Hf3P2 in Pnma (r2SCAN structure, axes b < c < a) was studied in LAK, where its ⟨v_F⟩ equals 3.69 ×10⁵ m/s.
Within PBEsol, BaGe3 in P63/mmc (r2SCAN structure) is found to have a ⟨v_F⟩ of 10.7 ×10⁵ m/s.
Nb3Se4 in P63/m (r2SCAN structure) was studied in r²SCAN with spin–orbit coupling, where its ⟨v_F⟩ equals 2.71 ×10⁵ m/s.
Pt2Al in Pnma (r2SCAN structure, axes b < a < c) was studied in r²SCAN, where its ⟨v_F⟩ equals 5.65 ×10⁵ m/s.
Within HSE06, Heusler Cu2ScAl (r2SCAN structure) is found to have a ⟨v_F⟩ of 7.77 ×10⁵ m/s.
Within HSE06, Nb2CAs MAX phase (r2SCAN structure) is found to have a ⟨v_F⟩ of 7.76 ×10⁵ m/s.
Within PBEsol, Heusler ScPd2In (r2SCAN structure) (remark: the lattice has imaginary phonons at 295 K in one or more functionals) is found to have a ⟨v_F⟩ of 6.65 ×10⁵ m/s.
La7Os4C9 in C2/m (r2SCAN structure, axes b < c < a) was studied in r²SCAN with spin–orbit coupling, where its ⟨v_F⟩ equals 1.80 ×10⁵ m/s.
triclinic IrTe2 (r2SCAN structure, axes a < b < c) was studied in HSE06 (remark: without dispersion, so weakly bound layers or chains may lie too far apart), where its ⟨v_F⟩ equals 7.00 ×10⁵ m/s.
Within LAK, ZrNiAl in P-62m (r2SCAN structure) is found to have a ⟨v_F⟩ of 4.20 ×10⁵ m/s.
CaCuIn2 in Cmcm (r2SCAN structure, axes a < c < b) was studied in HSE06, where its ⟨v_F⟩ equals 9.43 ×10⁵ m/s.
HfCuSi in Pnma (r2SCAN structure, axes b < a < c) was studied in PBEsol, where its ⟨v_F⟩ equals 3.85 ×10⁵ m/s.